DFT results

- As vacancy with added NH near the interface of Al2O3 on As-terminated In0.5Ga0.5As(001), 1.1 Å beneath the top (001) surface of In₀.₅Ga₀.₅As, As-terminated, in contact with Al₂O₃, interface 1: DFT (r2SCAN) (remark: one site in one model; not checked against measurements) passivation reaction energy (negative if exothermic) exchanging atoms with N2 molecules and H2 molecules (Fermi level at mid-gap of In0.5Ga0.5As) -1.65 eV, passivation reaction energy (negative if exothermic) from NH3, releasing H2 (Fermi level at mid-gap of In0.5Ga0.5As) -0.66 eV